- reaction Ni(acac)2* → Ni(acac)* + acac* on Ni/Si-terminated NiSi(111) precovered with 2.6 Si per nm², 1.54 nm² cell, acac: acetylacetonate: RPBE//rev-vdW-DF2 (remark: DFT didn't follow the whole path; the top lies below the separated reactants or products) energy of the transition state relative to the gas-phase reactant 0.52 eV
- zinc blende AsGa (F-43m, #216), complex formed by an arsenic vacancy defect and hydrogen at an interstitial site (Vac_{As}–H_{i}), total magnetization 0 μB (charge 0) and 1 μB (charge -1), defect in a metastable atomic configuration at charges 0 and -1: HISS (remark: one charge is never the lowest (negative U); such values missed their lab check) vertical photoionization energy (electron release from charge -1) 0.74 eV, vertical emission energy if radiative (hole capture at charge -1) 0.98 eV
- beta-Ga2O3 (C2/m, #12), complex formed by substitutional sulfur on the oxygen site and an oxygen self-interstitial (S_{O}–O_{i}), minimum-energy configuration at every charge state: DD-r2SCAN (remark: the pair may not be bound; not checked against measurements) lowest principal value of the elastic dipole (positive if it expands the crystal) (charge -2, Fermi level at the valence band top) 33.7 eV, middle principal value of the elastic dipole (positive if it expands the crystal) (charge -2, Fermi level at the valence band top) 39.9 eV, highest principal value of the elastic dipole (positive if it expands the crystal) (charge -2, Fermi level at the valence band top) 41.3 eV
- rutile GeO2, potassium at an interstitial site (K_{i}), in the lowest-energy configuration along its migration path: PBEsol (remark: not checked against measurements) relaxation volume (charge +1, Fermi level at the valence band top) 25.8 Å³, relaxation volume (charge +1, Fermi level at the conduction band bottom) 34.1 Å³
- surface obtained by adding 6.8 HCl units per nm² to clean Si(100) with p(2×2) dimer buckling, recoil ejection of Cl from the surface, kick along the outward normal to the Cl atom, which has 1 Cl-Si bond to the surface and is outermost, 1.18 nm² cell at 0 K, one trajectory after a recoil of 4.811 eV, the departing fragment being the kicked atoms with any ligands that hung on them, less any that have broken away: r2SCAN molecular dynamics greatest force pulling the departing fragment back 2.76 eV/Å, rise of the departing fragment at the greatest force 1.96 Å
- amorphous In-Ga-Zn oxide (In:Ga:Zn = 2:1:2), In atom (bonded to 6 O at 2.07 to 2.30 Å), defect-free, quenched sample 7: r2SCAN with semicore states (remark: such values missed their lab check, which had only other elements; a learned potential made the glass) quadrupole coupling C_Q of ¹¹⁵In -141 MHz
- amorphous In-Zn-O with In:Zn = 1:1, O atom (neighbours Zn at 1.84 Å (which has 4 O), Zn at 1.86 Å (4 O), In at 2.05 Å (5 O); 3.91 Å from the defect) at interstitial H (charge -1; as H on metal; nearest metals Zn at 1.6 Å, In at 2.0 Å, Zn at 2.4 Å, Zn at 2.7 Å and Zn at 3.1 Å): r2SCAN (remark: such values missed their lab check; a learned potential made the glass; usually not the lowest form at this charge; includes a lasting rearrangement of the glass) quadrupole coupling C_Q of ¹⁷O 4.58 MHz, field-gradient asymmetry η 0.55
- TaAl3 (I4/mmm), D022 structure, under a constant hydrostatic pressure of 8 GPa, in tension along [001], other stresses relaxed, stress and strain counted from the hydrostatic state: r2SCAN (remark: past the first instability in r2SCAN) strain enthalpy (at 32.5% tensile strain) 896.3 meV/atom
- Nb4N3 (I4/mmm), V migration by the vacancy mechanism, on Nb's site, paired with a vacancy of Nb: PBEsol on r2SCAN geometries (remark: not checked against measurements; activation energies built on it missed their lab check) migration barrier (within the (001) plane) 3.17 eV, upper bound on the migration barrier (in all three dimensions) 4.15 eV, top of the highest hop in which the guest moves (above the lowest guest-vacancy pair) 3.13 eV
- Mn adatom on Pd(111): transition-state theory on r2SCAN+rVV10 with PBEsol's prefactor (remark: this method missed its lab check on barriers; the slab's magnetism may be an artefact; only a scale, as the barrier is under 3 kT) rate per path of hopping in the easiest direction (250 °C) 1.8e+11 s⁻¹, rate per path of hopping in the easiest direction (400 °C) 3.1e+11 s⁻¹
- bare anatase TiO2(101), surface Ti atom (bonded to 5 O, and to As of the adsorbate; 0.8 Å below the adsorbate-free surface's top heavy atom) beside intact adsorbed AsH3, coverage 0.86 per nm²: r2SCAN ΔSCF on r2SCAN+rVV10 geometries (remark: its lab check passed, but had no case like this; less sure for a transition metal in a compound) core-level Ti 2p3/2 binding-energy shift (relative to the substrate's own line) -0.11 eV, initial-state part of the Ti 2p3/2 shift (relative to the substrate's own line) -0.26 eV, final-state (screening) part of the Ti 2p3/2 shift (relative to the substrate's own line) 0.15 eV
- reaction NiCp(NO)* → Ni(NO)* + (Cp)* on Si-terminated NiSi2(111) precovered with 7.8 Cl per nm², slab cell with a surface area of 1.15 nm²: rev-vdW-DF2 (remark: this method missed its lab check on clean surfaces' barriers; an adsorbed state may be short-lived; the surface itself rearranges; the layer rearranges into a higher form than its reference, and a lower one may exist; only an estimate, as no saddle converged) activation barrier from the adsorbed reactant 1.06 eV
- GaInO4Zn (P2/m, #10), complex formed by substitutional aluminum on the gallium site and fluorine at an interstitial site (Al_{Ga}–F_{i}), ordered cation arrangement, net magnetization 2 μB (q = +1), 1 μB (q = 0): HISS + one-dimensional multiphonon theory with HSE06 coupling (remark: the same atoms are lower as another defect; from an extrapolated curve; such values missed their lab check badly, and real capture can be far faster) direct multiphonon capture cross-section at 300 K (hole capture at charge 0) 3.8e-16 cm²
- C2H5 on the DMBD-covered Ru(0001) surface (1.3 DMBD nm⁻²), 1.59 nm² cell, dmbd: 2,3-dimethylbutadiene: r2SCAN+rVV10//rev-vdW-DF2 (remark: the same calculation in rev-vdW-DF2 missed its lab check on clean surfaces) formation energy (against CH4(g) and H2(g)) 0.92 eV
- the reaction MoOCl4* → MoCl4* + O* on Si-terminated Mo3Si(110) precovered with 7.4 Cl per nm², 1.35 nm² cell: harmonic transition-state theory on RPBE//rev-vdW-DF2 (remark: the layer rearranges into a higher form than its reference, and a lower one may exist; may be too fast, as any rise to the separated fragments isn't counted; the reactant is unbound in this method, so this means little) log10 of the forward rate constant in s⁻¹ (200 °C) -18.3, log10 of the forward rate constant in s⁻¹ (300 °C) -13.2, log10 of the forward rate constant in s⁻¹ (400 °C) -9.7
- Ni substituting for Ru at the Σ5 (210)[001] symmetric tilt grain boundary in CsCl-type RuAl, 0.84 solute atoms per nm²: RPBE (remark: not checked against measurements; the solute's site lies off the boundary plane) segregation energy from the same sort of site in bulk RuAl (negative if bound) (most stable site) 0.09 eV
- rearranged form of bare monoclinic HfO2(001), then modified (added HCl: 8.5 per nm²), recoil ejection of HCl from the surface, single trajectory, 0.1816 eV kick to the whole HCl along the outward normal, not covalently bound, Cl topmost, 1.06 nm² surface cell at 0 K: r2SCAN molecular dynamics rise of the HCl (at 52.3 fs) 0.50 Å, rise of the HCl (at 110.8 fs) 1 Å
- β-Si3N4(0001) with 6.0 NH2 and 6.0 NH per nm², those unreacted N-H bonds that were held in place (16 per cell) around the step N-H* + Hf(NMe2)4 → N-Hf(NMe2)3* + HNMe2, 1.5 nm² cell: finite-field PBEsol (remark: not checked against measurements; the product may have lower forms; each bond is taken as a local mode) summed infrared intensity of their stretches (after the step, field normal to the surface) 149 km/mol
- SiOCN glass (H atomic fraction 11%, model stoichiometry Si40O40N18C10H14), reaction Si-C + CH3OH → Si-OCH3 + H-C of one molecule with one Si-C bond, lowest of all such bonds tested: rev-vdW-DF2 on r2SCAN+rVV10 geometries (remark: the same calculation in r2SCAN+rVV10 missed its lab check on reaction energies; the glass is a bond-switching model) reaction energy (from the free gas and the empty glass, negative if favourable) -2.64 eV
- amorphous Ga-Zn-O with Ga:Zn = 1:2, Zn atom (bonded to 4 O and 1 H; to 4 O without the defect; 1.96 Å from the defect) at interstitial H (charge -1; as H on metal; nearest metals Zn at 1.6 Å, Zn at 2.0 Å, Zn at 2.7 Å, Zn at 2.9 Å and Zn at 3.0 Å): r2SCAN (remark: not checked against measurements; a learned potential made the glass; usually not the lowest form at this charge; includes a lasting rearrangement of the glass; without the cell's charged background, about 0.2 eV higher per unit of positive charge; with the core hole its sign may differ) initial-state Zn 1s binding-energy shift (relative to its element's mean in the defect-free film) 0.40 eV, initial-state Zn 1s binding-energy shift (relative to the same atom without the defect) 0.11 eV
- Hf at the Σ5 (001) twist grain boundary in fcc Cu, one solute atom per 0.64 nm²: RPBE (remark: the same calculation in r2SCAN missed its lab check; may depend strongly on the coverage) segregation energy from a substitutional site in bulk Cu (negative if bound) (most stable site) -0.63 eV
- Hf2Si2O5N2 with an amorphous structure, reaction Si-O + HBr → Si-Br + H-O of one molecule with one Si-O bond, attack on Si bonded to 2 O and 2 N, cleaving one typical 1.67 Å bond to O that bridges 2 Si at 129°: PBE0-D3(BJ) on r2SCAN+rVV10 geometries (remark: not checked against measurements; a learned potential made the glass; other bonds change too; the search is unsure in glasses with a metal) energy of the molecule beside the bond before it reacts (relative to the free gas and the empty glass) 1.79 eV
- amorphous In-Ga-O with In:Ga = 2:1, O atom (bonded to 3 In at 2.08 to 2.19 Å), pristine, quenched model 8: r2SCAN with semicore states (remark: such values missed their lab check; a learned potential made the glass) quadrupole coupling C_Q of ¹⁷O 2.50 MHz
- Os2Al3 (I4/mmm), free-standing 2.83 nm thick (001) film, 20 atomic layers, both faces Al-terminated and cut 1.26 Å above the next Os layer, 300 K, current along [010]: PBEsol + non-self-consistent spin-orbit coupling on rescaled r2SCAN geometries (remark: not checked against measurements) ballistic conductance per width 19.9 G₀/nm, ballistic conductance per cross-sectional area 0.545 ×10¹⁵ S/m², ratio to the bulk's ballistic conductance per area 0.964, ratio to the bulk's conductivity (at the same constant relaxation time) 1.09